{"compound": "copper (Cu)", "space_group": "Fm3̄m", "system": "random distribution of Nb on the Cu sublattice, 2.9 defects per 100 lattice sites", "method": "PBEsol", "root-mean-square displacement of the atoms from their lattice sites [Å]": 0.06, "largest principal strain against the perfect crystal at equal volume (in any cell, uncertain by up to 2 points) [%]": 0.9}
{"compound": "ruthenium aluminide (RuAl)", "space_group": "Pm3̄m", "system": "random distribution of Re on the Al sublattice, Al-site fraction 6%, overall site fraction 2.8/100", "method": "PBEsol", "root-mean-square displacement of the atoms from their lattice sites [Å]": 0.03, "largest principal strain against the perfect crystal at equal volume (in any cell, uncertain by up to 2 points) [%]": 0.1}
{"compound": "copper dialuminide (CuAl₂)", "space_group": "I4/mcm", "system": "random distribution of Nb on the Al sublattice, Al-site fraction 4%, overall site fraction 2.9/100", "method": "PBEsol", "remark": "many defects may have changed form on relaxing", "root-mean-square displacement of the atoms from their lattice sites [Å]": 0.14, "largest principal strain against the perfect crystal at equal volume (in any cell, uncertain by up to 2 points) [%]": 0.7}
{"compound": "aluminum (Al)", "space_group": "Fm3̄m", "system": "random distribution of Mg on the Al sublattice, 5.8 defects per 100 lattice sites", "method": "PBEsol", "root-mean-square displacement of the atoms from their lattice sites [Å]": 0.03, "largest principal strain against the perfect crystal at equal volume (in any cell, uncertain by up to 2 points) [%]": 0.1}
{"compound": "AlSc₂", "space_group": "P6₃/mmc", "system": "chemical (antisite) disorder, long-range order parameter S = 0.76, with 1 fully ordered and 0 fully disordered", "method": "PBEsol", "root-mean-square displacement of the atoms from their lattice sites [Å]": 0.29, "largest principal strain against the perfect crystal at equal volume (in any cell, uncertain by up to 2 points) [%]": 1.1}
{"compound": "NiSi", "space_group": "Pnma", "system": "randomly placed Ru atoms on Ni sites, 6.2 per 100 lattice sites, or 12% of the Ni sites", "method": "PBEsol", "remark": "a cell changed shape, which a film might not allow", "root-mean-square displacement of the atoms from their lattice sites [Å]": 0.08, "largest principal strain against the perfect crystal at equal volume (in any cell, uncertain by up to 2 points) [%]": 5.5}
{"compound": "Al3Sc", "space_group": "Pm-3m", "system": "randomly placed P atoms on Al sites, 5.8 per 100 lattice sites, or 8% of the Al sites", "method": "PBEsol", "root-mean-square displacement of the atoms from their lattice sites [Å]": 0.09, "largest principal strain against the perfect crystal at equal volume (in any cell, uncertain by up to 2 points) [%]": 0.5}
{"compound": "iridium (Ir)", "space_group": "Fm3̄m", "system": "random distribution of Mo on the Ir sublattice, 2.9 defects per 100 lattice sites", "method": "PBEsol", "root-mean-square displacement of the atoms from their lattice sites [Å]": 0.02, "largest principal strain against the perfect crystal at equal volume (in any cell, uncertain by up to 2 points) [%]": 0.1}
{"compound": "YSi", "space_group": "Cmcm", "system": "randomly placed Si atoms on Y sites, 6.2 per 100 lattice sites, or 12% of the Y sites", "method": "PBEsol", "remark": "many defects may have changed form on relaxing", "root-mean-square displacement of the atoms from their lattice sites [Å]": 0.32, "largest principal strain against the perfect crystal at equal volume (in any cell, uncertain by up to 2 points) [%]": 1.3}
{"compound": "molybdenum (Mo)", "space_group": "Im3̄m", "system": "random distribution of Ag on the Mo sublattice, 6.0 defects per 100 lattice sites", "method": "PBEsol", "root-mean-square displacement of the atoms from their lattice sites [Å]": 0.05, "largest principal strain against the perfect crystal at equal volume (in any cell, uncertain by up to 2 points) [%]": 0.2}
{"compound": "rhodium (Rh)", "space_group": "Fm3̄m", "system": "random distribution of Ru on the Rh sublattice, 5.8 defects per 100 lattice sites", "method": "PBEsol", "root-mean-square displacement of the atoms from their lattice sites [Å]": 0.01, "largest principal strain against the perfect crystal at equal volume (in any cell, uncertain by up to 2 points) [%]": 0.1}
{"compound": "nickel monoaluminide (NiAl)", "space_group": "Pm3̄m", "system": "random distribution of Pt on the Ni sublattice, Ni-site fraction 50%, overall site fraction 25.0/100", "method": "PBEsol", "root-mean-square displacement of the atoms from their lattice sites [Å]": 0.11, "largest principal strain against the perfect crystal at equal volume (in any cell, uncertain by up to 2 points) [%]": 0.9}
{"compound": "W", "space_group": "Im-3m", "system": "randomly placed In atoms on W sites, 3.0 per 100 lattice sites", "method": "PBEsol", "root-mean-square displacement of the atoms from their lattice sites [Å]": 0.04, "largest principal strain against the perfect crystal at equal volume (in any cell, uncertain by up to 2 points) [%]": 0.1}
{"compound": "NiAl₃", "space_group": "Pnma", "system": "randomly distributed Al vacancies, Al-site fraction 8%, overall site fraction 6.2/100", "method": "PBEsol", "remark": "the lattice partly rebuilt itself on relaxing; a cell changed shape, which a film might not allow; not fully relaxed", "root-mean-square displacement of the atoms from their lattice sites [Å]": 0.73, "largest principal strain against the perfect crystal at equal volume (in any cell, uncertain by up to 2 points) [%]": 12.6}
{"compound": "ZrN", "space_group": "Fm-3m", "system": "randomly placed S atoms on N sites, 12.0 per 100 lattice sites, or 24% of the N sites", "method": "PBEsol", "root-mean-square displacement of the atoms from their lattice sites [Å]": 0.18, "largest principal strain against the perfect crystal at equal volume (in any cell, uncertain by up to 2 points) [%]": 0.5}
{"compound": "tantalum (Ta)", "space_group": "Im3̄m", "system": "random distribution of Sb on the Ta sublattice, 3.0 defects per 100 lattice sites", "method": "PBEsol", "root-mean-square displacement of the atoms from their lattice sites [Å]": 0.05, "largest principal strain against the perfect crystal at equal volume (in any cell, uncertain by up to 2 points) [%]": 0.3}